DFT results

MACE-MPA-0+D3(BJ) (machine-learned potential) predicts that C3H3IN2O3 (P2_1/m, No. 11) (at a pressure of 3 GPa) has a lowest optical phonon at the zone centre (negative if imaginary) of 57.16 cm⁻¹.

SevenNet-0 (machine-learned potential) gives CuCr2SnO6 (R3) a lowest optical phonon at the zone centre (negative if imaginary) of 64.91 cm⁻¹.

PET-OMat-S (machine-learned potential) gives CoPd (P4/mmm) a lowest optical phonon at the zone centre (negative if imaginary) of 157.5 cm⁻¹.

SG4 gives LiNbRuSi (F-43m, No. 216) a lowest optical phonon at the zone centre (negative if imaginary) of 240.0 cm⁻¹, a mean electronic relative permittivity of 24.52, a long-wavelength refractive index (mean over directions) of 4.952 and a birefringence (extraordinary less ordinary index) of 0.000.

r2SCAN predicts that SrY3Mg4 (P4/mmm, No. 123) has a lowest optical phonon at the zone centre (negative if imaginary) of 50.16 cm⁻¹.

PET-MAD-S 1.6 (machine-learned potential) gives TaW4MoN6 (P3m1, No. 156) a lowest optical phonon at the zone centre (negative if imaginary) of 30.86 cm⁻¹.

PBEsol gives Li3BiO4 (I-42m, No. 121) a lowest optical phonon at the zone centre (negative if imaginary) of 184.2 cm⁻¹, a mean electronic relative permittivity of 4.119 and a long-wavelength refractive index (mean over directions) of 2.030.

PET-OMat-S (machine-learned potential) predicts that MnPt3Ni4 (P4/mmm, No. 123) (remark: not the ground state) has a lowest optical phonon at the zone centre (negative if imaginary) of 55.22 cm⁻¹.

PBEsol gives NaCdBr3 (R-3, No. 148) a lowest optical phonon at the zone centre (negative if imaginary) of 45.10 cm⁻¹, a mean electronic relative permittivity of 3.670, a long-wavelength refractive index (mean over directions) of 1.916 and a birefringence (extraordinary less ordinary index) of -0.052.

HSE12 gives BaBiN3 (Pm-3m, No. 221) a lowest optical phonon at the zone centre (negative if imaginary) of -67.25 cm⁻¹.

EAM (force field) predicts that TiPd2Au4 (C2/m, No. 12) has a lowest optical phonon at the zone centre (negative if imaginary) of 64.61 cm⁻¹.

MACE-MPA-0 (machine-learned potential) gives Ti3MoRh2 (P-3m1, No. 164) a lowest optical phonon at the zone centre (negative if imaginary) of 93.89 cm⁻¹.

PBEsol gives RbBaP (F-43m, No. 216) a lowest optical phonon at the zone centre (negative if imaginary) of 86.81 cm⁻¹, an onset of strong absorption (10 per μm) of 1.914 eV, a reflectance at 589 nm of 33.53 %, a refractive index at 589 nm of 3.535, an extinction coefficient at 589 nm of 0.841 and a refractive index at 193 nm of 1.144.

PBEsol gives MgGeO3 (Pbca) (-2.25% biaxial strain in the (001) plane) a lowest optical phonon at the zone centre (negative if imaginary) of 54.66 cm⁻¹.

MEAM (force field) gives MnNi3Co2 (Amm2, No. 38) a lowest optical phonon at the zone centre (negative if imaginary) of 124.1 cm⁻¹.

MACE-MPA-0 (machine-learned potential) predicts that Co3Pt5 (P4/mmm, No. 123) has a lowest optical phonon at the zone centre (negative if imaginary) of 51.71 cm⁻¹.

PBEsol predicts that Hf2CoIn (P4/mmm) has a lowest optical phonon at the zone centre (negative if imaginary) of 59.39 cm⁻¹.

PET-OMAD-S (machine-learned potential) gives Ga2Al3BAs6 (Cm, No. 8) a lowest optical phonon at the zone centre (negative if imaginary) of 52.33 cm⁻¹.

PBEsol predicts that ZrTiMoCo (P4mm, No. 99) has a lowest optical phonon at the zone centre (negative if imaginary) of 112.2 cm⁻¹.

PET-OMat-S (machine-learned potential) predicts that PbCu3InS4 (Ama2, No. 40) has a lowest optical phonon at the zone centre (negative if imaginary) of -35.04 cm⁻¹.

PET-OMat-S (machine-learned potential) gives V2FePtNi4Pd4 (P1, No. 1) a lowest optical phonon at the zone centre (negative if imaginary) of 73.32 cm⁻¹.

MACE-MPA-0 (machine-learned potential) gives VSn3S4Te4 (C2) a lowest optical phonon at the zone centre (negative if imaginary) of 35.42 cm⁻¹.

PET-MAD-S 1.6 (machine-learned potential) predicts that Na2CdGeS4 (I-42m) has a lowest optical phonon at the zone centre (negative if imaginary) of 57.84 cm⁻¹.

rVV10 predicts that C14H10Bi4 (P-1, No. 2) (remark: doubtful: the k-mesh, or the interpolation on it, may be too coarse) has a lowest optical phonon at the zone centre (negative if imaginary) of 31.60 cm⁻¹.

PET-OMat-S (machine-learned potential) predicts that Fe2PtMn3Ni2 (R3m, No. 160) has a lowest optical phonon at the zone centre (negative if imaginary) of 42.18 cm⁻¹.

PBEsol gives Ni2Mn (P-3m1, No. 164) (remark: not the ground state) a lowest optical phonon at the zone centre (negative if imaginary) of 113.6 cm⁻¹.

PBEsol gives ThSnTe3 (P2_1/m, No. 11) a lowest optical phonon at the zone centre (negative if imaginary) of 42.84 cm⁻¹.

PBEsol predicts that AuPd2CoSn2 (P3m1) has a lowest optical phonon at the zone centre (negative if imaginary) of 68.51 cm⁻¹.

PET-OMAD-S (machine-learned potential) gives LaCuP (P6_3/mmc, No. 194) a lowest optical phonon at the zone centre (negative if imaginary) of 105.5 cm⁻¹.

PET-OMat-S (machine-learned potential) gives IrAgNi2Al4 (R-3m, No. 166) a lowest optical phonon at the zone centre (negative if imaginary) of 68.91 cm⁻¹.

MACE-MPA-0 (machine-learned potential) gives Ti2Cu3 (Cmcm) a lowest optical phonon at the zone centre (negative if imaginary) of 77.93 cm⁻¹.

PBEsol predicts that YIn2BiTe4 (P2/m, No. 10) has a lowest optical phonon at the zone centre (negative if imaginary) of 24.18 cm⁻¹.